Computed values

| crystal | symmetry | case | method | d_NN(Fe–O) [Å] | bond-stretching force constant k between Fe and its nearest O neighbor [eV/Å²] | distance between Fe and its 2nd closest neighboring O atom [Å] | Fe–O stretching force constant for the 2nd nearest O atom [eV/Å²] | distance between Fe and its 3rd closest O neighbor [Å] | spring constant for stretching between iron and the 3rd closest oxygen atom [eV/Å²] |
|---|---|---|---|---|---|---|---|---|---|
| monoclinic HfO2 | P2_1/c | Fe(Hf) center, q = -2, spin state 2S = 4 | r2SCAN | 2.02 | 3.5 | 2.06 | 2.7 | 2.21 | 0.9 |